Simulation summary

a-SiO₂–Y₂O₃ (94.7 mol% SiO₂, 5.3 mol% Y₂O₃); r²SCAN+rVV10 (remark: a learned potential made the glass; the cells have voids); Cahill-Pohl minimum thermal conductivity at 300 K: 0.95 W m-1 K-1; high-T Cahill-Watson-Pohl minimum thermal conductivity: 1.1 W m-1 K-1; longitudinal wave velocity: 5.43 km s⁻¹; shear wave velocity: 3.16 km s⁻¹
a-Al₀.₅₈Si₀.₃₅Ba₀.₀₇O₀.₈₂N₀.₅₅; r²SCAN+rVV10 (remark: a learned potential made the glass); Cahill-Pohl minimum thermal conductivity at 300 K: 1.3 W m-1 K-1; high-T Cahill-Watson-Pohl minimum thermal conductivity: 1.7 W m-1 K-1; longitudinal wave velocity: 7.65 km s⁻¹; shear wave velocity: 4.28 km s⁻¹
a-B₂₀C₁₂H₅₀N₁₈ (2.376 g/cc); r²SCAN+rVV10 (remark: a learned potential made the glass; the glass is under strong stress); Cahill-Pohl minimum thermal conductivity at 300 K: 2.1 W m-1 K-1; high-T Cahill-Watson-Pohl minimum thermal conductivity: 5.3 W m-1 K-1; longitudinal wave velocity: 12.8 km s⁻¹; shear wave velocity: 6.84 km s⁻¹
amorphous Si38Ge31Se31; r²SCAN+rVV10 (remark: a learned potential made the glass; its conductivities tend to be high); Cahill-Pohl minimum thermal conductivity at 300 K: 0.58 W m-1 K-1; high-T Cahill-Watson-Pohl minimum thermal conductivity: 0.61 W m-1 K-1; longitudinal wave velocity: 4.22 km s⁻¹; shear wave velocity: 2.47 km s⁻¹
a-HfO₂-SiO₂ (molar ratio 82:18); r²SCAN+rVV10 (remark: a learned potential made the glass); Cahill-Pohl minimum thermal conductivity at 300 K: 0.91 W m-1 K-1; high-T Cahill-Watson-Pohl minimum thermal conductivity: 1.0 W m-1 K-1; longitudinal wave velocity: 4.68 km s⁻¹; shear wave velocity: 2.49 km s⁻¹
amorphous HfO₂-doped ZrO₂ (9 mol% HfO₂); r²SCAN+rVV10 (remark: a learned potential made the glass); Cahill-Pohl minimum thermal conductivity at 300 K: 1.1 W m-1 K-1; high-T Cahill-Watson-Pohl minimum thermal conductivity: 1.3 W m-1 K-1; longitudinal wave velocity: 6.03 km s⁻¹; shear wave velocity: 3.13 km s⁻¹
a-Ge₂₅Si₂₂Se₅₃ (at.%); r²SCAN+rVV10 (remark: a learned potential made the glass; its conductivities tend to be high); Cahill-Pohl minimum thermal conductivity at 300 K: 0.36 W m-1 K-1; high-T Cahill-Watson-Pohl minimum thermal conductivity: 0.37 W m-1 K-1; longitudinal wave velocity: 2.87 km s⁻¹; shear wave velocity: 1.61 km s⁻¹
amorphous Al45Sr27Si23Ba5 oxynitride with 32% N; r²SCAN+rVV10 (remark: a learned potential made the glass); Cahill-Pohl minimum thermal conductivity at 300 K: 1.0 W m-1 K-1; high-T Cahill-Watson-Pohl minimum thermal conductivity: 1.2 W m-1 K-1; longitudinal wave velocity: 5.98 km s⁻¹; shear wave velocity: 3.25 km s⁻¹
a-ZnO–WO₃–MgO–Ga₂O₃ (68.4 mol% ZnO, 18.7 mol% WO₃, 9.3 mol% MgO, 3.6 mol% Ga₂O₃); r²SCAN+rVV10 (remark: a learned potential made the glass); Cahill-Pohl minimum thermal conductivity at 300 K: 0.83 W m-1 K-1; high-T Cahill-Watson-Pohl minimum thermal conductivity: 0.90 W m-1 K-1; longitudinal wave velocity: 4.32 km s⁻¹; shear wave velocity: 2.23 km s⁻¹
amorphous Nb53Ta47 oxide; r²SCAN+rVV10 (remark: a learned potential made the glass; the cells have voids); Cahill-Pohl minimum thermal conductivity at 300 K: 0.74 W m-1 K-1; high-T Cahill-Watson-Pohl minimum thermal conductivity: 0.79 W m-1 K-1; longitudinal wave velocity: 3.99 km s⁻¹; shear wave velocity: 2.27 km s⁻¹
amorphous Si9Ge7Te62Se22; r²SCAN+rVV10 (remark: a learned potential made the glass; its conductivities tend to be high); Cahill-Pohl minimum thermal conductivity at 300 K: 0.24 W m-1 K-1; high-T Cahill-Watson-Pohl minimum thermal conductivity: 0.24 W m-1 K-1; longitudinal wave velocity: 2.16 km s⁻¹; shear wave velocity: 1.19 km s⁻¹
amorphous Al29Ti27Zr25La19 oxide; r²SCAN+rVV10 (remark: a learned potential made the glass); Cahill-Pohl minimum thermal conductivity at 300 K: 1.1 W m-1 K-1; high-T Cahill-Watson-Pohl minimum thermal conductivity: 1.3 W m-1 K-1; longitudinal wave velocity: 5.91 km s⁻¹; shear wave velocity: 3.11 km s⁻¹
a-ZnO–In₂O₃–Al₂O₃ (78.8 mol% ZnO, 15.2 mol% In₂O₃, 6.1 mol% Al₂O₃); r²SCAN+rVV10 (remark: a learned potential made the glass); Cahill-Pohl minimum thermal conductivity at 300 K: 0.95 W m-1 K-1; high-T Cahill-Watson-Pohl minimum thermal conductivity: 1.1 W m-1 K-1; longitudinal wave velocity: 5.22 km s⁻¹; shear wave velocity: 2.55 km s⁻¹
amorphous 14.7Na₂O·16.2K₂O·18.4BaO·50.7P₂O₅; r²SCAN+rVV10 (remark: a learned potential made the glass); Cahill-Pohl minimum thermal conductivity at 300 K: 0.70 W m-1 K-1; high-T Cahill-Watson-Pohl minimum thermal conductivity: 0.74 W m-1 K-1; longitudinal wave velocity: 3.93 km s⁻¹; shear wave velocity: 2.04 km s⁻¹
a-Si₀.₉₅Y₀.₀₅O₀.₄₄N₁.₀₂; r²SCAN+rVV10 (remark: a learned potential made the glass); Cahill-Pohl minimum thermal conductivity at 300 K: 1.5 W m-1 K-1; high-T Cahill-Watson-Pohl minimum thermal conductivity: 2.1 W m-1 K-1; longitudinal wave velocity: 8.84 km s⁻¹; shear wave velocity: 5.07 km s⁻¹
a-C₃₇H₆Si₅₇ (2.329 g/cc); r²SCAN+rVV10 (remark: a learned potential made the glass); Cahill-Pohl minimum thermal conductivity at 300 K: 1.4 W m-1 K-1; high-T Cahill-Watson-Pohl minimum thermal conductivity: 1.8 W m-1 K-1; longitudinal wave velocity: 8.53 km s⁻¹; shear wave velocity: 5.47 km s⁻¹
a-Ge₆Te₄₅Se₄₉ (at.%); r²SCAN+rVV10 (remark: a learned potential made the glass; its conductivities tend to be high); Cahill-Pohl minimum thermal conductivity at 300 K: 0.23 W m-1 K-1; high-T Cahill-Watson-Pohl minimum thermal conductivity: 0.24 W m-1 K-1; longitudinal wave velocity: 2.12 km s⁻¹; shear wave velocity: 1.13 km s⁻¹
a-Ge₄₂Te₅₈ (at.%); r²SCAN+rVV10 (remark: a learned potential made the glass; its conductivities tend to be high); Cahill-Pohl minimum thermal conductivity at 300 K: 0.30 W m-1 K-1; high-T Cahill-Watson-Pohl minimum thermal conductivity: 0.30 W m-1 K-1; longitudinal wave velocity: 2.53 km s⁻¹; shear wave velocity: 1.43 km s⁻¹
a-Ta₂O₅–TeO₂ (77 mol% Ta₂O₅, 23 mol% TeO₂); r²SCAN+rVV10 (remark: a learned potential made the glass); Cahill-Pohl minimum thermal conductivity at 300 K: 0.69 W m-1 K-1; high-T Cahill-Watson-Pohl minimum thermal conductivity: 0.73 W m-1 K-1; longitudinal wave velocity: 3.65 km s⁻¹; shear wave velocity: 2.09 km s⁻¹
amorphous Si81Al10B9 oxynitride with 75% N; r²SCAN+rVV10 (remark: a learned potential made the glass); Cahill-Pohl minimum thermal conductivity at 300 K: 1.5 W m-1 K-1; high-T Cahill-Watson-Pohl minimum thermal conductivity: 2.3 W m-1 K-1; longitudinal wave velocity: 9.49 km s⁻¹; shear wave velocity: 5.46 km s⁻¹
amorphous Sn62Zn38 oxide; r²SCAN+rVV10 (remark: a learned potential made the glass); Cahill-Pohl minimum thermal conductivity at 300 K: 0.94 W m-1 K-1; high-T Cahill-Watson-Pohl minimum thermal conductivity: 1.1 W m-1 K-1; longitudinal wave velocity: 5.09 km s⁻¹; shear wave velocity: 2.55 km s⁻¹
a-Ta₂O₅–Sc₂O₃–HfO₂–SiO₂ (42.6 mol% Ta₂O₅, 21.3 mol% Sc₂O₃, 27.9 mol% HfO₂, 8.2 mol% SiO₂); r²SCAN+rVV10 (remark: a learned potential made the glass); Cahill-Pohl minimum thermal conductivity at 300 K: 0.88 W m-1 K-1; high-T Cahill-Watson-Pohl minimum thermal conductivity: 0.97 W m-1 K-1; longitudinal wave velocity: 4.63 km s⁻¹; shear wave velocity: 2.44 km s⁻¹
a-Ge₃₄Te₂₄Se₄₂ (at.%); r²SCAN+rVV10 (remark: a learned potential made the glass; its conductivities tend to be high); Cahill-Pohl minimum thermal conductivity at 300 K: 0.27 W m-1 K-1; high-T Cahill-Watson-Pohl minimum thermal conductivity: 0.27 W m-1 K-1; longitudinal wave velocity: 2.30 km s⁻¹; shear wave velocity: 1.28 km s⁻¹
amorphous Si26Ge5Se56S13; r²SCAN+rVV10 (remark: a learned potential made the glass; its conductivities tend to be high); Cahill-Pohl minimum thermal conductivity at 300 K: 0.28 W m-1 K-1; high-T Cahill-Watson-Pohl minimum thermal conductivity: 0.28 W m-1 K-1; longitudinal wave velocity: 2.36 km s⁻¹; shear wave velocity: 1.32 km s⁻¹